We ran PET-OMAD-S (machine-learned potential) on Ni3CoSi8 [P4/mmm] ((001) biaxial strain, ε = +1%) and found that its V/N is 13.0 Å3/atom.